* BaSnS3 [Pnma]: r²SCAN+rVV10 crystal density 4.79 g/cm³, energy above the lowest-energy combination of other phases -18 meV per atom, energy of cohesion 4.36 eV atom⁻¹; vs expt.: BaSnS3 (monoclinic): density = 4.14 g/cm³ (experimental)
* Pt2B [P6_3/mmc]: DFT (r2SCAN) crystal density 17.36 g/cm³, energy above the lowest-energy combination of other phases 91 meV per atom, energy of cohesion 6.04 eV atom⁻¹, electronic density of states at the Fermi level N(EF) 0.60 per eV per atom
* Zn8TeSe7 [P-4m2]: DFT (r2SCAN) crystal density 5.33 g/cm³, energy above the lowest-energy combination of other phases 10 meV per atom, energy of cohesion 2.79 eV atom⁻¹
* LaBN2 [P-1]: r²SCAN+rVV10 crystal density 5.85 g/cm³, energy above the lowest-energy combination of other phases -13 meV per atom, energy of cohesion 6.65 eV atom⁻¹
* TiNi6Cu [P4/mmm]: DFT (r2SCAN) crystal density 8.70 g/cm³, energy above the lowest-energy combination of other phases 42 meV per atom, energy of cohesion 4.75 eV atom⁻¹, electronic density of states at the Fermi level N(EF) 0.79 per eV per atom
* Pd7Au3 [C2/m]: DFT (r2SCAN) crystal density 14.13 g/cm³, energy above the lowest-energy combination of other phases 3 meV per atom, energy of cohesion 3.94 eV atom⁻¹, electronic density of states at the Fermi level N(EF) 1.04 per eV per atom
* Y3TaN4 [Cmmm]: DFT (r2SCAN) crystal density 7.90 g/cm³, energy above the lowest-energy combination of other phases 67 meV per atom, energy of cohesion 6.68 eV atom⁻¹, electronic density of states at the Fermi level N(EF) 0.21 per eV per atom
* ThTe (thorium monotelluride) [Pm-3m]: r²SCAN+rVV10 crystal density 10.50 g/cm³, energy above the lowest-energy combination of other phases -93 meV per atom, energy of cohesion 5.71 eV atom⁻¹, electronic density of states at the Fermi level N(EF) 0.42 per eV per atom; vs expt.: density = 10.63 g/cm³ (CsCl type, X-ray density)
* Hf3SnO8 [P1]: DFT (r2SCAN) crystal density 9.29 g/cm³, energy above the lowest-energy combination of other phases 34 meV per atom, energy of cohesion 7.04 eV atom⁻¹
* CaGa2Sb2O7 [R32]: DFT (r2SCAN) crystal density 4.67 g/cm³, energy above the lowest-energy combination of other phases 56 meV per atom, energy of cohesion 4.72 eV atom⁻¹
* Ba7Bi3O2 [I4/mmm]: DFT (r2SCAN) crystal density 6.30 g/cm³, energy above the lowest-energy combination of other phases 28 meV per atom, energy of cohesion 3.93 eV atom⁻¹, electronic density of states at the Fermi level N(EF) 0.38 per eV per atom
* In5P3S3 [Cm]: r²SCAN+rVV10 crystal density 4.44 g/cm³, energy above the lowest-energy combination of other phases 44 meV per atom, energy of cohesion 3.51 eV atom⁻¹